{"formula": "GaAs", "sg": "F-43m", "case": "Ti on Ga's site at the As core of the 30° Shockley partial, Burgers vector 1/6⟨112⟩, line along ⟨110⟩, glide plane (111), core structure: glide set, with its core atoms paired along the line, one defect per 16.0 Å of line", "xc": "DFT (r2SCAN)", "remark": "this method missed its lab check in Si; includes the potential of a charged line, which depends on the cell", "segregation energy from the bulk (charge state 0) to the dislocation core (charge state -2), Fermi level at mid-gap, sign chosen so that positive means attraction [eV]": 0.58, "dislocation binding energy of the defect with charge -1, positive if attractive [eV]": 1.32}
{"formula": "gallium(III) phosphide (GaP)", "sg": "No. 216", "case": "Si substituting for P at the Ga core of a 30° Shockley partial, Burgers vector 1/6⟨112⟩, line along ⟨110⟩, glide plane (111), core structure: glide set, with its core atoms paired along the line, one defect per 15.4 Å of line", "xc": "HSE06 on r2SCAN geometries", "remark": "the same calculation in r2SCAN missed its lab check in Si; includes the potential of a charged line, which depends on the cell", "defect–dislocation binding energy at E_F = E_V + 0.71 eV, positive for attraction [eV]": 0.77, "defect–dislocation binding energy at E_F = E_V + 1.96 eV, positive for attraction [eV]": 0.15}
{"formula": "platinum (Pt)", "sg": "No. 225", "case": "Co_Pt at the 60° 1/2⟨110⟩ dislocation, 1/2⟨110⟩(111) slip system, dislocation line along ⟨110⟩, one defect every 8.3 Å along the dislocation", "xc": "r2SCAN on PBEsol geometries", "remark": "this method missed its lab check in other metals; relaxed with another moment than this method's", "segregation energy to the dislocation, sign chosen so that positive means attraction [eV]": 0.02}
{"formula": "silicon carbide (SiC)", "sg": "No. 186", "case": "Mg substituting for Si at the C-core basal-plane 90° Shockley partial, 4H polytype, Burgers vector 1/3⟨1-100⟩, line along ⟨11-20⟩, glide plane (0001), core structure: glide set, with the single-period reconstruction, one defect per 12.3 Å of line", "xc": "dielectric-dependent r2SCAN hybrid on r2SCAN geometries", "remark": "the same calculation in r2SCAN missed its lab check in Si", "segregation energy from the bulk (charge state -2) to the dislocation core (charge state -1), Fermi level at mid-gap, sign chosen so that positive means attraction [eV]": 1.01}
{"formula": "indium(III) phosphide (InP)", "sg": "No. 216", "case": "Li interstitial at the In-core 90° Shockley partial dislocation, Burgers vector 1/6⟨112⟩, line along ⟨110⟩, glide plane (111), core structure: glide set, with the double-period reconstruction, one defect per 16.7 Å of line", "xc": "DFT (r2SCAN)", "remark": "this method missed its lab check in Si; includes the potential of a charged line, which depends on the cell", "dislocation binding energy of the defect with charge +1, positive if attractive [eV]": 0.35}
{"formula": "silicon (Si)", "sg": "No. 227", "case": "Li interstitial at the 30° Shockley partial dislocation, Burgers vector 1/6⟨112⟩, line along ⟨110⟩, glide plane (111), core structure: glide set, with its core atoms paired along the line, one defect per 15.4 Å of line", "xc": "DFT (r2SCAN)", "remark": "this method missed its lab check", "dislocation binding energy of the defect with charge +1, positive if attractive [eV]": 0.48}
{"formula": "aluminum nitride (AlN)", "sg": "No. 186", "case": "tin on the aluminum sublattice at a threading mixed dislocation with b = 1/3⟨11-23⟩, b = (1/3)⟨11-23⟩, u = [0001], gliding on (1-100), lowest-energy core of those found, linear defect density 1/(10.0 Å)", "xc": "DFT (r2SCAN)", "remark": "this method missed its lab check in Si; may not be converged with the cell's size", "segregation energy from the bulk (charge state +1) to the dislocation core (charge state -1), Fermi level at mid-gap, sign chosen so that positive means attraction [eV]": 1.73, "dislocation binding energy of the defect with charge +1, positive if attractive [eV]": 1.09, "dislocation binding energy of the defect with charge 0, positive if attractive [eV]": 3.08, "dislocation binding energy of the defect with charge -1, positive if attractive [eV]": 4.66}
{"formula": "aluminum antimonide (AlSb)", "sg": "No. 216", "case": "Be substituting for Al at the Sb core of a 30° Shockley partial, Burgers vector 1/6⟨112⟩, line along ⟨110⟩, glide plane (111), core structure: glide set, with its core atoms paired along the line, one defect per 17.5 Å of line", "xc": "HSE06 on r2SCAN geometries", "remark": "the same calculation in r2SCAN missed its lab check in Si; includes the potential of a charged line, which depends on the cell", "defect–dislocation binding energy at E_F = E_V + 0.14 eV, positive for attraction [eV]": 0.26, "defect–dislocation binding energy at E_F = E_V + 1.01 eV, positive for attraction [eV]": 0.26}
{"formula": "gallium antimonide (GaSb)", "sg": "No. 216", "case": "Ge_Sb substitutional defect at a 90° Shockley partial with Sb core, Burgers vector 1/6⟨112⟩, line along ⟨110⟩, glide plane (111), core structure: glide set, with the double-period reconstruction, one defect per 17.3 Å of line", "xc": "HSE06 on r2SCAN geometries", "remark": "the same calculation in r2SCAN missed its lab check in Si; includes the potential of a charged line, which depends on the cell; an electronic state is unsure", "defect–dislocation binding energy at E_F = E_V + 0.1 eV, positive for attraction [eV]": 0.47, "defect–dislocation binding energy at E_F = E_V + 0.58 eV, positive for attraction [eV]": 0.47}
{"formula": "tungsten (W)", "sg": "No. 229", "case": "Zr replacing W at a ⟨100⟩ dislocation of edge character, b = ⟨100⟩, line direction ⟨011⟩, slip plane (011), defect spacing of 8.9 Å along the line", "xc": "r2SCAN on PBEsol geometries", "remark": "this method missed its lab check", "segregation energy to the dislocation, sign chosen so that positive means attraction [eV]": 1.62}
{"formula": "Al", "sg": "Fm-3m", "case": "V on Al's site at the 1/2⟨110⟩ 60° dislocation, Burgers vector 1/2⟨110⟩, line along ⟨110⟩, glide plane (111), one defect per 8.5 Å of line", "xc": "RPBE on PBEsol geometries", "remark": "the same calculation in r2SCAN missed its lab check", "segregation energy to the dislocation, sign chosen so that positive means attraction [eV]": 0.03}
{"formula": "ZnS", "sg": "F-43m", "case": "Li on Zn's site at the Zn core of the 30° Shockley partial, Burgers vector 1/6⟨112⟩, line along ⟨110⟩, glide plane (111), core structure: glide set, unreconstructed, one defect per 15.2 Å of line", "xc": "HSE06 on r2SCAN geometries", "remark": "the same calculation in r2SCAN missed its lab check in Si; includes the potential of a charged line, which depends on the cell", "defect–dislocation binding energy at E_F = E_V + 1.05 eV, positive for attraction [eV]": 0.93, "defect–dislocation binding energy at E_F = E_V + 2.42 eV, positive for attraction [eV]": 0.93}
{"formula": "boron arsenide (BAs)", "sg": "No. 216", "case": "Fe_B substitutional defect at a 30° Shockley partial with B core, Burgers vector 1/6⟨112⟩, line along ⟨110⟩, glide plane (111), core structure: glide set, with its core atoms paired along the line, one defect per 13.5 Å of line", "xc": "HSE06 on r2SCAN geometries", "remark": "the same calculation in r2SCAN missed its lab check in Si", "segregation energy from the bulk (charge state -1) to the dislocation core (charge state 0), Fermi level at mid-gap, sign chosen so that positive means attraction [eV]": 0.98, "dislocation binding energy of the defect with charge +1, positive if attractive [eV]": 1.76, "dislocation binding energy of the defect with charge 0, positive if attractive [eV]": 1.33, "dislocation binding energy of the defect with charge -1, positive if attractive [eV]": 0.68}
{"formula": "carbon (C)", "sg": "No. 227", "case": "Ti replacing C at the 90° Lomer dislocation, Burgers vector 1/2⟨110⟩, line along ⟨110⟩, glide plane (001), core structure: 5/7 ring, one defect per 10.1 Å of line", "xc": "dielectric-dependent r2SCAN hybrid on r2SCAN geometries", "remark": "the same calculation in r2SCAN missed its lab check in Si; the crystal between the cell's cores is strongly sheared", "dislocation binding energy of the defect with charge 0, positive if attractive [eV]": 7.12}
{"formula": "molybdenum (Mo)", "sg": "No. 229", "case": "Sn replacing Mo at a ⟨100⟩ dislocation of edge character, b = ⟨100⟩, line direction ⟨011⟩, slip plane (011), defect spacing of 8.9 Å along the line", "xc": "RPBE on PBEsol geometries", "remark": "the same calculation in r2SCAN missed its lab check in other metals", "segregation energy to the dislocation, sign chosen so that positive means attraction [eV]": 1.41}
{"formula": "zinc(II) oxide (ZnO)", "sg": "No. 186", "case": "Na_i at the mixed-type threading dislocation (b = a+c), b = (1/3)⟨11-23⟩, u = [0001], gliding on (1-100), lowest-energy core of those found, linear defect density 1/(10.4 Å)", "xc": "dielectric-dependent r2SCAN hybrid on r2SCAN geometries", "remark": "the same calculation in r2SCAN missed its lab check in Si; may not be converged with the cell's size", "dislocation binding energy of the defect with charge +1, positive if attractive [eV]": 1.50}